Calculated properties

[PBE+rVV10L] La2Y2ScAl3O12 (space group P-4, tetragonal): computed band gap = 3.54 eV
[PBE+D3(BJ)] 6H-plumbous iodide, two-dimensional (2D) nanosheet, 1 layer thick: cleavage energy = 0.20 J/m2
[DFT (PBE)] Y2TaNbO8 (space group P2, monoclinic), neutral oxygen vacancy (V_{O}) (site 3 of 4), calculated in a cell of 24 atoms: computed widest gap near the Fermi level = 2.633 eV, computed gap between filled and empty levels = 0.756 eV
[DFT (PBE)] Pb2ZrSnO6 (space group Fm-3m, cubic): formation energy = -1.93 eV/atom
[DFT-LDA] ZnCd3Te2Se2 (space group Cmm2, orthorhombic): formation energy = -0.45 eV/atom
[DFT (r2SCAN)] (010) In2GaAl2P5 surface (space group Cm, monoclinic), 7.9 Å thin film: ionization energy = 5.75 eV
[DFT (PBEsol)] Ge3C (space group R3m), (11-20) surface, 5.4 Å film: density of states within about 0.2 eV of the Fermi level = 0.435 states/eV per atom
[DFT (PBEsol)] Y2TaNbO7N (space group P1), far pair: lattice constant a = 6.632 Å, lattice constant b = 6.745 Å, lattice constant c = 7.012 Å, shortest distance between the two N atoms = 3.871 Å